* CuIn2Si2N5 (space group Cmc21): r2SCAN E_form -0.58 eV/atom
* YAl3N4 (space group P63mc): r2SCAN E_form -1.53 eV/atom
* MnCr2O6 (space group P42/mnm): r²SCAN+U E_form -1.98 eV/atom
* Ca2Fe4Si3As (space group Amm2): r2SCAN E_form -0.42 eV/atom